Calculated properties

Calculations on the reaction Si-N + H2 → Si-H + H-N of one molecule with one Si-N bond in non-crystalline SiCN hydrogenated to 39 at.% H (cell formula Si36N22C28H54) (one representative bond, length 1.77 Å, reacting Si center with 1 N and 3 C neighbors, departing N with 3 Si at 113° and 119° relative to the bond) with PBE0-D3(BJ) on r²SCAN+rVV10 geometries (remark: the glass is a bond-switching model) yield a calculated gap of the cell at Γ (before the molecule comes) of 5.49 eV, a calculated gap of the cell at Γ (with the molecule beside it, before it reacts) of 5.61 eV and a calculated gap of the cell at Γ (in the product) of 5.48 eV.

Calculations on the reaction Si-Si + H2 → Si-H + H-Si of one molecule with one Si-Si bond in hydrogenated amorphous silicon, with 10% H (modelled as H12Si108) (at one 2.34 Å bond picked for a low transition state, with the attacked Si bonded to 4 Si, and the leaving Si to 4 Si at angles of 93°, 104° and 139° to the bond) with PBE0-D3(BJ) on r²SCAN+rVV10 geometries (remark: a learned potential made the glass) yield a calculated gap of the cell at Γ (before the molecule comes) of 2.23 eV, a calculated gap of the cell at Γ (with the molecule beside it, before it reacts) of 2.22 eV and a calculated gap of the cell at Γ (in the product) of 2.21 eV.

With PBE0-D3(BJ) on r²SCAN+rVV10 geometries, we obtain for the reaction Si-O + HCl → Si-Cl + H-O of one molecule with one Si-O bond in OSG network (SiCOH) of composition Si30C10O55H30 with a third as many CH3 groups as silicon atoms (one representative site, d(Si–O) = 1.63 Å, ∠Si–O–Si = 144°, attacked Si bound to 3 O + 1 C, leaving O to 2 Si) (remark: the glass is a bond-switching model; the highest of 2 saddles) a calculated gap of the cell at Γ (at the transition state) of 6.81 eV.

Calculations on the reaction Si-F + NH3 → Si-NH2 + HF of one molecule with one Si-F bond in fluorine-doped silicate glass (SiOF) with 7 at% F (Si36F8O68 supercell) (at one 1.58 Å bond picked for a low transition state, with the attacked Si bonded to F at 1.58, O at 1.60, O at 1.61 and O at 1.62 Å, and the leaving F to Si at 1.58 Å, the 1st of 2 such) with PBE0-D3(BJ) on r²SCAN+rVV10 geometries (remark: the glass is a bond-switching model; the highest of 2 saddles) yield a calculated gap of the cell at Γ (at the transition state) of 7.96 eV.

With PBE0-D3(BJ) on r²SCAN+rVV10 geometries, we obtain for the reaction Si-O + HF → Si-F + H-O of one molecule with one Si-O bond in Si40O40N18C10H14 model of amorphous SiOCN with 11 at.% hydrogen (local environment of one typical 1.66 Å bond: 2 O, 1 N and 1 C around the attacked Si, 2 Si around the departing O, with a 120° bond angle at the latter) (remark: the glass is a bond-switching model) a calculated gap of the cell at Γ (before the molecule comes) of 6.04 eV and a calculated gap of the cell at Γ (with the molecule beside it, before it reacts) of 6.04 eV.

Calculations on the reaction Si-O + NH3 → Si-NH2 + H-O of one molecule with one Si-O bond in glassy Si4O5N2 (attacked Si centre linked to 3 O and 1 N, at one 1.67 Å bond selected for a low-lying TS and product, leaving O shared by 2 Si at an angle of 91°) with PBE0-D3(BJ) on r²SCAN+rVV10 geometries (remark: a learned potential made the glass; the highest of 2 saddles) yield a calculated gap of the cell at Γ (at the transition state) of 6.15 eV.

With PBE0-D3(BJ) on r²SCAN+rVV10 geometries, we obtain for the reaction P-O + NH3 → P-NH2 + H-O of one molecule with one P-O bond in phosphosilicate glass with one P to eight Si (modelled as Si32P4O74) (at one 1.57 Å bond picked as typical, with the attacked P bonded to 4 O, and the leaving O to 1 P and 1 Si at an angle of 134° to the bond) (remark: the glass is a bond-switching model) a calculated gap of the cell at Γ (before the molecule comes) of 7.79 eV, a calculated gap of the cell at Γ (with the molecule beside it, before it reacts) of 6.74 eV and a calculated gap of the cell at Γ (in the product) of 7.47 eV.

With PBE0-D3(BJ) on r²SCAN+rVV10 geometries, we obtain for the reaction Si-Si + H2O → Si-OH + H-Si of one molecule with one Si-Si bond in silicon-rich a-SiN:H ([H] = 13 at.%, cell composition Si52N56H16) (at one 2.37 Å bond picked for a low product, with the attacked Si bonded to 3 N and 1 Si, and the leaving Si to 3 N and 1 Si at angles of 98°, 98° and 117° to the bond) (remark: the glass is a bond-switching model) a calculated gap of the cell at Γ (before the molecule comes) of 3.99 eV, a calculated gap of the cell at Γ (with the molecule beside it, before it reacts) of 3.94 eV, a calculated gap of the cell at Γ (at the transition state) of 3.63 eV and a calculated gap of the cell at Γ (in the product) of 4.01 eV.

Calculations on the reaction Hf-O + H2O → Hf-OH + H-O of one molecule with one Hf-O bond in glassy HfO2 (local geometry of one site picked for low-energy transition and final states: 1.92 Å bond from the attacked Hf (7 O ligands) to the leaving O (bound to 2 Hf, 113° apart)) with PBE0-D3(BJ) on r²SCAN+rVV10 geometries (remark: a learned potential made the glass; the attacked bond doesn't fully break) yield a calculated gap of the cell at Γ (at the transition state) of 6.50 eV and a calculated gap of the cell at Γ (in the product) of 6.49 eV.

Calculations on the reaction B-N + HF → B-F + H-N of one molecule with one B-N bond in Si28B24N54C8H10 model of amorphous SiBCN with 8 at.% hydrogen (at one 1.44 Å bond picked for a low transition state, with the attacked B bonded to 3 N, and the leaving N to 1 H, 1 B and 1 Si at angles of 116° and 118° to the bond) with PBE0-D3(BJ) on r²SCAN+rVV10 geometries (remark: the glass is a bond-switching model; this glass's gap and easiest reactions may be those of defects; the attacked bond doesn't fully break) yield a calculated gap of the cell at Γ (in the product) of 3.73 eV.

Calculations on the reaction Si-O + NH3 → Si-NH2 + H-O of one molecule with one Si-O bond in glassy SiO2 (local geometry of one site picked for low-energy transition and final states: 1.65 Å bond from the attacked Si (4 O ligands) to the leaving O (bound to 2 Si, 157° apart)) with PBE0-D3(BJ) on r²SCAN+rVV10 geometries (remark: a learned potential made the glass) yield a calculated gap of the cell at Γ (before the molecule comes) of 8.25 eV, a calculated gap of the cell at Γ (with the molecule beside it, before it reacts) of 7.78 eV, a calculated gap of the cell at Γ (at the transition state) of 7.00 eV and a calculated gap of the cell at Γ (in the product) of 7.37 eV.

With r²SCAN+rVV10, we obtain for the reaction In-O + H2O → In-OH + H-O of one molecule with one In-O bond in glassy In2O3 (one typical site: 2.23 Å bond, attacked In with 6 O neighbors, leaving O with 4 In neighbors, angles to the bond 101°, 103° and 114°) (remark: a learned potential made the glass) a calculated gap of the cell at Γ (before the molecule comes) of 1.18 eV, a calculated gap of the cell at Γ (with the molecule beside it, before it reacts) of 1.24 eV, a calculated gap of the cell at Γ (at the transition state) of 1.07 eV and a calculated gap of the cell at Γ (in the product) of 1.12 eV.